Calculated properties

intermetallic Ta5Cu (110) (space group C2/m, no. 12), 12.8 Å film by HSE12s -> work function 3.84 eV
PdNi3Au3In3 (space group P3m1), neutral Ni vacancy (next to 5 Au, 3 In and 3 Ni), 30-atom cell by optB88-vdW -> density of states within about 0.4 eV of the Fermi level 0.549 states/eV per atom